DFT results

Within DFT (r2SCAN), BaMgAuGa2 (Imm2) is found to have a unscreened plasma energy of free electrons of 4.34 eV, a least unscreened plasma energy over polarisations of 4.13 eV, a lowest plasmon of 11.10 eV, a sunlight absorbed by an opaque piece of 41 %, a daylight through a 10 nm film of 19 % and a width of hyperbolic range of 0.00 eV. Within DFT (r2SCAN), Ba2MgGa3 (Cm, no. 8) is found to have a unscreened plasma energy of free electrons of 2.85 eV, a least unscreened plasma energy over polarisations of 2.69 eV, a lowest plasmon of 10.79 eV, a sunlight absorbed by an opaque piece of 46 %, a daylight through a 10 nm film of 19 % and a width of hyperbolic range of 0.00 eV. Within DFT (r2SCAN), Ca2Mg6Ge3 (P-62m, no. 189) is found to have a unscreened plasma energy of free electrons of 2.60 eV, a least unscreened plasma energy over polarisations of 2.01 eV, a lowest plasmon of 12.40 eV, a sunlight absorbed by an opaque piece of 50 %, a daylight through a 10 nm film of 20 % and a width of hyperbolic range of 0.00 eV. Within DFT (r2SCAN), Cu5Sn (F-43m, no. 216) is found to have a unscreened plasma energy of free electrons of 6.97 eV, a lowest plasmon of 14.89 eV, a plasmonic quality −ε1/ε2 at 633 nm of 0.74, a sunlight absorbed by an opaque piece of 28 %, a daylight through a 10 nm film of 24 % and a mean interband ε2 from 800 to 2500 nm of 28. La2LuSe3 (P-3m1) was studied in r2SCAN+rVV10, where its unscreened plasma energy of free electrons equals 5.07 eV, its least unscreened plasma energy over polarisations equals 4.91 eV, its lowest plasmon equals 11.99 eV, its plasmonic quality −ε1/ε2 at 633 nm equals 0.91, its sunlight absorbed by an opaque piece equals 39 % and its daylight through a 10 nm film equals 69 %. HfNiIrZn (I-4m2, no. 119) was studied in DFT (r2SCAN), where its unscreened plasma energy of free electrons equals 4.95 eV, its least unscreened plasma energy over polarisations equals 2.63 eV, its lowest plasmon equals 16.60 eV, its plasmonic quality −ε1/ε2 at 633 nm equals 0.09, its sunlight absorbed by an opaque piece equals 41 % and its daylight through a 10 nm film equals 26 %. Within DFT (r2SCAN), SrNbO3 (R-3c, no. 167) is found to have a unscreened plasma energy of free electrons of 4.69 eV, a lowest plasmon of 2.22 eV, a width of clear window above plasmon of 2.75 eV, a plasmonic quality −ε1/ε2 at 633 nm of 3.3, a sunlight absorbed by an opaque piece of 37 % and a daylight through a 10 nm film of 96 %. Within DFT (r2SCAN), Ca3Pt3Al (Cmcm, no. 63) is found to have a unscreened plasma energy of free electrons of 3.53 eV, a least unscreened plasma energy over polarisations of 2.54 eV, a lowest plasmon of 10.30 eV, a plasmonic quality −ε1/ε2 at 633 nm of 0.77, a sunlight absorbed by an opaque piece of 40 % and a daylight through a 10 nm film of 50 %. Within DFT (r2SCAN), Ag5Se2F2 (C2/m, no. 12) is found to have a unscreened plasma energy of free electrons of 2.31 eV, a least unscreened plasma energy over polarisations of 0.90 eV, a lowest plasmon of 1.48 eV, a width of clear window above plasmon of 0.00 eV, a sunlight absorbed by an opaque piece of 68 % and a daylight through a 10 nm film of 69 %. Within DFT (r2SCAN), YTa2Ga2 (I4/mmm, no. 139) is found to have a unscreened plasma energy of free electrons of 5.18 eV, a least unscreened plasma energy over polarisations of 4.69 eV, a lowest plasmon of 16.33 eV, a sunlight absorbed by an opaque piece of 46 %, a daylight through a 10 nm film of 34 % and a width of hyperbolic range of 0.00 eV. Within r2SCAN+rVV10, SrMgBi2 (P4/nmm, no. 129) is found to have a unscreened plasma energy of free electrons of 4.70 eV, a least unscreened plasma energy over polarisations of 0.30 eV, a lowest plasmon of 1.69 eV, a width of clear window above plasmon of 0.00 eV, a sunlight absorbed by an opaque piece of 51 % and a daylight through a 10 nm film of 48 %. Within DFT (r2SCAN), hafnium silicon selenide (P4/nmm, no. 129) is found to have a unscreened plasma energy of free electrons of 3.51 eV, a least unscreened plasma energy over polarisations of 1.27 eV, a lowest plasmon of 19.98 eV, a sunlight absorbed by an opaque piece of 56 %, a daylight through a 10 nm film of 44 % and a width of hyperbolic range of 0.37 eV. Within DFT (r2SCAN), BaAu2Zn3 (C2/m, no. 12) is found to have a unscreened plasma energy of free electrons of 4.11 eV, a least unscreened plasma energy over polarisations of 2.32 eV, a lowest plasmon of 8.83 eV, a plasmonic quality −ε1/ε2 at 633 nm of 0.83, a sunlight absorbed by an opaque piece of 30 % and a daylight through a 10 nm film of 29 %. ZrTa2Sn (Cmcm, no. 63) was studied in DFT (r2SCAN), where its unscreened plasma energy of free electrons equals 3.89 eV, its least unscreened plasma energy over polarisations equals 2.34 eV, its lowest plasmon equals 18.12 eV, its sunlight absorbed by an opaque piece equals 44 %, its daylight through a 10 nm film equals 24 % and its width of hyperbolic range equals 0.00 eV. Within DFT (r2SCAN), Hf3GeAs2 (Immm, no. 71) is found to have a unscreened plasma energy of free electrons of 5.58 eV, a least unscreened plasma energy over polarisations of 5.34 eV, a lowest plasmon of 19.20 eV, a sunlight absorbed by an opaque piece of 49 %, a daylight through a 10 nm film of 34 % and a width of hyperbolic range of 0.00 eV. Within r2SCAN+rVV10, La4SbAsS2 (P2/m, no. 10) is found to have a unscreened plasma energy of free electrons of 3.52 eV, a least unscreened plasma energy over polarisations of 3.34 eV, a lowest plasmon of 1.39 eV, a width of clear window above plasmon of 0.00 eV, a sunlight absorbed by an opaque piece of 62 % and a daylight through a 10 nm film of 56 %. τ-manganese aluminum (P4/mmm, no. 123) was studied in DFT (r2SCAN), where its unscreened plasma energy of free electrons equals 4.12 eV, its least unscreened plasma energy over polarisations equals 3.29 eV, its lowest plasmon equals 17.49 eV, its plasmonic quality −ε1/ε2 at 633 nm equals 0.02, its sunlight absorbed by an opaque piece equals 44 % and its daylight through a 10 nm film equals 28 %. Y2SiP (Cmcm, no. 63) was studied in DFT (r2SCAN), where its unscreened plasma energy of free electrons equals 2.76 eV, its least unscreened plasma energy over polarisations equals 2.17 eV, its lowest plasmon equals 16.11 eV, its sunlight absorbed by an opaque piece equals 59 %, its daylight through a 10 nm film equals 40 % and its width of hyperbolic range equals 0.00 eV. Mg3Ga12Al (P4/mmm, no. 123) was studied in DFT (r2SCAN), where its unscreened plasma energy of free electrons equals 8.95 eV, its least unscreened plasma energy over polarisations equals 8.16 eV, its lowest plasmon equals 13.80 eV, its plasmonic quality −ε1/ε2 at 633 nm equals 2.4, its sunlight absorbed by an opaque piece equals 10 % and its daylight through a 10 nm film equals 10 %. Within DFT (r2SCAN), Sr2ZnGa7 (P-4m2) is found to have a unscreened plasma energy of free electrons of 4.78 eV, a least unscreened plasma energy over polarisations of 2.58 eV, a lowest plasmon of 12.90 eV, a sunlight absorbed by an opaque piece of 39 %, a daylight through a 10 nm film of 16 % and a width of hyperbolic range of 0.02 eV. ScTeSe4 (C2/m) was studied in r2SCAN+rVV10, where its unscreened plasma energy of free electrons equals 2.55 eV, its least unscreened plasma energy over polarisations equals 2.06 eV, its lowest plasmon equals 7.24 eV, its sunlight absorbed by an opaque piece equals 64 %, its daylight through a 10 nm film equals 40 % and its width of hyperbolic range equals 0.00 eV. Within DFT (r2SCAN), Fe3Ni2 (Immm, no. 71) is found to have a unscreened plasma energy of free electrons of 6.58 eV, a least unscreened plasma energy over polarisations of 6.41 eV, a lowest plasmon of 12.07 eV, a plasmonic quality −ε1/ε2 at 633 nm of 0.16, a sunlight absorbed by an opaque piece of 35 % and a daylight through a 10 nm film of 20 %. La2Ir7 (R-3m, no. 166) was studied in DFT (r2SCAN), where its unscreened plasma energy of free electrons equals 3.00 eV, its least unscreened plasma energy over polarisations equals 2.58 eV, its plasmonic quality −ε1/ε2 at 633 nm equals 0.21, its sunlight absorbed by an opaque piece equals 34 %, its daylight through a 10 nm film equals 15 % and its width of hyperbolic range equals 0.00 eV. Pd2Au8Zn (C2/m, no. 12) was studied in DFT (r2SCAN), where its unscreened plasma energy of free electrons equals 7.04 eV, its least unscreened plasma energy over polarisations equals 6.81 eV, its plasmonic quality −ε1/ε2 at 633 nm equals 0.67, its sunlight absorbed by an opaque piece equals 29 %, its daylight through a 10 nm film equals 33 % and its width of hyperbolic range equals 0.00 eV. MnRh4Al5 (P4/mmm) was studied in DFT (r2SCAN), where its unscreened plasma energy of free electrons equals 4.01 eV, its least unscreened plasma energy over polarisations equals 3.79 eV, its lowest plasmon equals 19.73 eV, its plasmonic quality −ε1/ε2 at 633 nm equals 0.07, its sunlight absorbed by an opaque piece equals 45 % and its daylight through a 10 nm film equals 33 %. Mg4Pt5Zn (P4/mmm, no. 123) was studied in DFT (r2SCAN), where its unscreened plasma energy of free electrons equals 6.76 eV, its lowest plasmon equals 15.39 eV, its plasmonic quality −ε1/ε2 at 633 nm equals 0.57, its sunlight absorbed by an opaque piece equals 32 %, its daylight through a 10 nm film equals 28 % and its width of hyperbolic range equals 0.00 eV. Y6P2Te3S (C2/m) was studied in r2SCAN+rVV10, where its unscreened plasma energy of free electrons equals 3.39 eV, its least unscreened plasma energy over polarisations equals 2.33 eV, its lowest plasmon equals 16.53 eV, its sunlight absorbed by an opaque piece equals 57 %, its daylight through a 10 nm film equals 52 % and its width of hyperbolic range equals 0.73 eV. Within DFT (r2SCAN), ScTiCu4GaAl (P4/mmm, no. 123) is found to have a unscreened plasma energy of free electrons of 4.33 eV, a lowest plasmon of 14.99 eV, a sunlight absorbed by an opaque piece of 50 %, a daylight through a 10 nm film of 38 %, a width of hyperbolic range of 0.00 eV and a mean interband ε2 from 800 to 2500 nm of 22. Within DFT (r2SCAN), NbCr2P (Cmcm, no. 63) is found to have a unscreened plasma energy of free electrons of 2.27 eV, a least unscreened plasma energy over polarisations of 1.86 eV, a lowest plasmon of 21.18 eV, a sunlight absorbed by an opaque piece of 42 %, a daylight through a 10 nm film of 20 % and a width of hyperbolic range of 0.00 eV. Within DFT (r2SCAN), V4AuInC2 (P-6m2, no. 187) is found to have a unscreened plasma energy of free electrons of 3.21 eV, a least unscreened plasma energy over polarisations of 2.72 eV, a lowest plasmon of 12.37 eV, a plasmonic quality −ε1/ε2 at 633 nm of 0.03, a sunlight absorbed by an opaque piece of 42 % and a daylight through a 10 nm film of 19 %. ScIn7 (Fm-3m, no. 225) was studied in DFT (r2SCAN), where its unscreened plasma energy of free electrons equals 6.58 eV, its lowest plasmon equals 11.50 eV, its plasmonic quality −ε1/ε2 at 633 nm equals 1.2, its sunlight absorbed by an opaque piece equals 18 %, its daylight through a 10 nm film equals 14 % and its mean interband ε2 from 800 to 2500 nm equals 79. LaIrCu4 (Cmmm, no. 65) was studied in DFT (r2SCAN), where its unscreened plasma energy of free electrons equals 4.27 eV, its least unscreened plasma energy over polarisations equals 3.06 eV, its plasmonic quality −ε1/ε2 at 633 nm equals 0.20, its sunlight absorbed by an opaque piece equals 37 %, its daylight through a 10 nm film equals 18 % and its mean interband ε2 from 800 to 2500 nm equals 38.